formula & symmetry & system & theory & remark & surface energy γ [J m⁻²] \\
\hline
AgBr$_{2}$Cu & R3m, #160 & (11$\bar{2}$0) surface plane, 6.3 Å film & DFT-PBE & - & 0.0 \\
Cu2Sb-type AlGeMn & - & (001) surface plane, 5.8 Å film & DFT-PBEsol & - & 1.4 \\
GeSiO4 & Cmmm & (010) surface, 12.2 Å film & MACE-MPA-0 (machine-learned potential) & - & 1.0 \\
hexagonal CrSi$_{2}$ & - & (0001) surface plane, 10.5 Å film & AM05 & doubtful: it includes the strain energy of another functional's geometry & 2.3 \\